DFT results

crystal, case, functional, shortest Sn-O distance to the leaving ligand in the reactant [Å], "r_max(Sn–O), leaving ligand, reactant [Å]", total Mayer-Wiberg bond order to the leaving ligand, net Bader charge on the leaving group in the reactant [e], electronic bond dissociation energy without fragment relaxation [kJ mol⁻¹]
gas-phase reaction Sn(tfac)2 → Sn(tfac) + tfac, tfac: trifluoroacetylacetonato, PBE0-D3(BJ), 2.151, 2.285, 0.80, -0.74, 425